Simulation summary

| formula | case | method | remark | result |
|---|---|---|---|---|
| adsorbed AlH3(N(CH3)3) on NiAl(110) with Al/Ni termination | - | detailed balance with unit sticking on optB88-vdW//rev-vdW-DF2 | the same calculation in rev-vdW-DF2 missed its lab check on binding energies | log10 k_des(200 °C) in s⁻¹ -1.7; log10 k_des(300 °C) in s⁻¹ 1.6; log10 k_des(400 °C) in s⁻¹ 3.8 |
| the gas-phase reaction ZnH(NEt2) → ZnH2 + EtN=CHMe | - | transition-state theory on CCSD(T)//PBE0-D3(BJ) | not checked against measurements | log10 k∞ (s⁻¹) at 200 °C -4.7; log10 k∞ (s⁻¹) at 300 °C -1.4; log10 k∞ (s⁻¹) at 400 °C 0.9 |
| cluster of 3 Pt atoms on a WSe2 monolayer | energetically best arrangement flat on the substrate | r2SCAN+rVV10 | - | minimum Pt–Pt distance within the cluster 2.55 Å; nearest-neighbor distance to a surface Se atom 2.34 Å; net Bader charge of the cluster -0.25 e; μ_spin(cluster), Hirshfeld 1.8 μB; adhesion energy relative to the free cluster frozen in its supported geometry (positive = bound) 2.53 eV |
| free-standing HfO2 slab (parent phase: monoclinic P21/c, orientation: (010), cation layers: 6) | surface oxygen replaced by chlorine (2 Cl per O), 1 O exchanged per side per 26 Å² | r2SCAN+rVV10 | not checked against measurements | abs. IP polar displacement, cations vs. anions, film center 0.022 Å; abs. OOP polar displacement, cations vs. anions, film center 0.000 Å |